Computed values

PBEsol on rescaled r²SCAN geometries gives one Ar atom captured by the N monovacancy in dititanium nitride (space group #136) (remark: not checked against measurements) a log10 of the vacancies per host atom needed to trap half of the Ar (100 °C) of -18.7, a log10 of the vacancies per host atom needed to trap half of the Ar (400 °C) of -10.2 and a log10 of the vacancies per host atom needed to trap half of the Ar (800 °C) of -6.3.